DFT results

dissociation step AlH(CH₃)₂(ad) → AlH(CH₃)(ad) + CH₃(ad) on Al/Ir-terminated IrAl(110) precovered with 15.6 × 10¹⁴ Ir atoms/cm², 1.02 nm² cell by harmonic transition-state theory on RPBE//rev-vdW-DF2 (remark: further bonds break past the saddle) -> log10 of the reactive sticking coefficient at 300 °C 0.0
reaction of GeCl₃I with HI to form GeCl₂I₂ and HCl in the gas phase by transition-state theory with Eckart tunneling on ωB97M-V//ωB97X-D3(BJ) (remark: this method missed its lab check on rates) -> log₁₀ reaction probability per collision (100 °C, high-pressure limit) -23.9, log₁₀ reaction probability per collision (200 °C, high-pressure limit) -19.6, log₁₀ reaction probability per collision (300 °C, high-pressure limit) -16.9, log₁₀ reaction probability per collision (400 °C, high-pressure limit) -14.9
O_i near the a-ZrO₂/a-SiO₂ interface, 0.6 Å into the amorphous ZrO2 from interface 1, bonded to 2 O at charge +2, bonded to 2 Si + 1 Zr at charge -2 by HSE06 hybrid DFT (remark: one site in one model; includes a wider rearrangement of the stack; the defect moves or rebonds away from this site; not converged with the cell's size; its depth differs with its charge; this method missed its lab check) -> effective correlation energy U_eff at charge state 0 0.73 eV
AlSc in Pm3̄m, no. 221, isolated [110] nanowire with a diameter of 0.64 nm, made, 8 atoms per repeat, as Al4Sc4 by RPBE on rescaled r2SCAN geometries -> density of states at the Fermi level 1.01 states/(eV atom)
beta-Ga₂O₃ in C2/m, no. 12, N(O)–S(O) pair, charge 0, spin 1/2, on the O site with 3 Ga at a mean 1.91 Å and the O site with 3 Ga at a mean 1.87 Å, about C1 symmetry, nucleus: O with 3 Ga at 1.85 to 1.97 Å, 2.64 Å from the atom with the most spin by HSE06 hybrid DFT (remark: this charge is never the stable one) -> ¹⁷O principal hyperfine coupling constant (smallest in magnitude) -11.8 MHz, intermediate-magnitude principal value of the ¹⁷O hyperfine tensor -11.8 MHz, ¹⁷O principal hyperfine coupling constant (largest in magnitude) -43.0 MHz, core-polarization contribution to the ¹⁷O isotropic hyperfine coupling constant 8.51 MHz
corundum (Al₂O₃), Hf(Al)–V(O) pair, charge -2, spin 1/2, about C1 symmetry, nucleus: O with 3 Al at 1.83 to 1.99 Å and 1 Hf at 2.11 Å, 2.11 Å from the atom with the most spin by HSE06 hybrid DFT -> PAW-sphere p spin population of the atom 0.023 electrons
unpassivated GaAs(110) surface, etch step *AsH2 + *AsH → *As + AsH3(g) (AsH3 forming from AsH2 and a neighbouring AsH; once the site has reacted with 3 HCl), 1.35 nm² cell by HSE06-D3(BJ)//r2SCAN+rVV10 (remark: its k-points omit Γ, so the gap may be too wide; the product's form varies between like surfaces) -> theoretical HOMO–LUMO gap of the thin slab after the step (including surface states, any gaseous product removed) 2.05 eV, slab HOMO energy vs. vacuum after reaction, with any gas-phase product removed -6.57 eV, E_LUMO of the reacted slab (E_vac = 0, any gas product removed) -4.52 eV
elementary step Rh(CH₂CHCH₂)(CO)₂* → H* + Rh(CH₂CHCH)(CO)₂* on an Si-terminated MnP-type RhSi(011) slab (lattice setting b < a < c) carrying 12.6 preadsorbed Si per nm², 1.58 nm² cell by harmonic transition-state theory on RPBE//rev-vdW-DF2 (remark: an adsorbed state may be short-lived; the surface itself rearranges; the search may have missed a lower arrangement of the layer; may be too fast, as any rise to the separated fragments isn't counted) -> log10 of the forward rate coefficient in s⁻¹ at 200 °C -0.4, log10 of the forward rate coefficient in s⁻¹ at 300 °C 1.9, log10 of the forward rate coefficient in s⁻¹ at 400 °C 3.6
amorphous InGaZnO_x (In/Ga/Zn molar ratio 4/1/1), Ga atom (bonded to 5 O at 1.91 to 2.09 Å), defect-free, quenched sample 5 by LAK on r2SCAN geometries (remark: such values missed their lab check; a learned potential made the glass) -> C_Q (e²qQ/h) of ⁷¹Ga -13.3 MHz
cadmoselite (CdSe), Liᵢ by HSE06 hybrid DFT -> d_min(Li–Se), q = +1 2.66 Å
amorphous InGaZnO_x (In/Ga/Zn molar ratio 1/3/2), Ga atom (bonded to 4 O; 1.57 Å from the defect) at an O vacancy (charge +2; the missing O was bonded to 2 Ga; nearest metals Ga at 1.6 Å, Ga at 2.7 Å, Zn at 2.8 Å, Ga at 3.1 Å and In at 3.5 Å) by LAK on r2SCAN geometries (remark: such values missed their lab check; a learned potential made the glass; includes a lasting rearrangement of the glass) -> C_Q (e²qQ/h) of ⁷¹Ga -16.6 MHz
amorphous SiO₂ functionalized with Si-CH₃ at 4.1 groups per nm², etch step (*O)2Si(CH3)2 + HF(g) + NH3(g) → (*O)SiF(CH3)2 + *OH + NH3(g) (HF breaking the Si-O back bond, with NH3 as the proton's relay), at the Si that starts bonded to O at 1.64, O at 1.65, C at 1.84 and C at 1.85 Å, whose 1.64 Å bond breaks, 1.45 nm² cell by HSE06-D3(BJ)//r2SCAN+rVV10 (remark: not checked against measurements; may include the release of crowding strain; one patch of a glass that a learned potential made; one site of one small amorphous model) -> net energy change from isolated reactants to isolated products -0.36 eV, reaction energy ΔEr (free reactants to adsorbed products, desorption excluded) -1.01 eV
monoclinic ZrO₂, C(O)–Sr(Zr) pair, charge +1, spin 1/2, on the O site with 3 Zr at a mean 2.09 Å, about C1 symmetry, nucleus: Zr with 7 O at 2.02 to 2.42 Å and 1 C at 2.77 Å, 2.77 Å from the atom with the most spin by DD-PBE0 on HSE06 geometries (remark: this charge is never the stable one; the isotropic part is numerically unsure by about 3 MHz; the isotropic part lacks core polarization) -> ⁹¹Zr isotropic hyperfine coupling constant 6.29 MHz
amorphous HfO2 on amorphous InGaZnO4, O atom (bonded to 2 Zn at 1.85 to 1.87 Å and 1 In at 2.01 Å; 3.8 Å from the defect's centre; at the interface) at an O vacancy with added F (charge +1; 0.8 Å into the amorphous InGaZnO4 from the interface) in a stack by HSE06 ΔSCF (remark: atoms' shifts narrowly missed their lab check; one small model of the interface; includes a wider rearrangement of the stack; atoms move off their sites) -> core-level O 1s binding-energy shift (relative to the mean line inside the atom's own layer without the defect) -0.44 eV
amorphous In-Ga-Zn oxide (In:Ga:Zn = 5:1:6), O atom (bonded to 1 In, 1 Ga and 2 Zn at 1.84 to 2.11 Å), defect-free, quenched sample 5 by r2SCAN with semicore states (remark: such values missed their lab check; a learned potential made the glass) -> nuclear quadrupole coupling constant C_Q of ¹⁷O 2.51 MHz
As₂Se₃ in C2/m, no. 12, Be(As), on the 4i site with 6 Se neighbours at a mean 2.68 Å by DD-RSH-CAM (remark: a charge may not be stable; this method missed its lab check) -> maximum stable charge state, q_max 1 e, lowest stable charge state -1 e